Simulation summary

At the DFT-LDA level, a Rh substitutional on W (Rh$_{\mathrm{W}}$) in 2H-tungsten disulfide [P6$_3$/mmc] (substitution level 1/8) (remark: doubtful: it includes the strain energy of another functional's geometry) shows a substitution energy E$_{sub}$ of 3.96 eV. At the DFT (PBEsol) level, a thin film exposing the (100) face of CaZn$_2$AlSi (~12 Å thick ({100} of the parent tetragonal lattice), outermost Ca replaced by Ba) (remark: doubtful) shows a density of states N(E) averaged over approximately E$_F$ ± 0.2 eV of 0.359 states/eV per atom. According to DFT (PBEsol), a neutral Hf-on-Zr antisite (Hf$_{\mathrm{Zr}}$) (site 2 of 3) in HfZr$_3$WC$_5$ [R3m] (30-atom supercell) has a density of states N(E) averaged over approximately E$_F$ ± 0.4 eV of 0.238 states/eV per atom. At the DFT (r2SCAN) level, Ba3ZrCr2O9 [P-3m1] shows a density of states N(E) averaged over approximately E$_F$ ± 0.4 eV of 0.356 states/eV per atom, a near-E$_F$ spin polarization of 99.96 % and a largest on-site spin moment of 1.892 μB.